DFT results

TaNb$_{2}$Ru$_{9}$ in Cmmm, no. 65, -0.8% (100) biaxial strain; r2SCAN meta-GGA; density of states within about 0.4 eV of the Fermi level: 1.064 states/eV per atom; energy relative to the unstrained cell: 3.608 meV/atom; mean in-plane stress, positive in tension: -4.647 GPa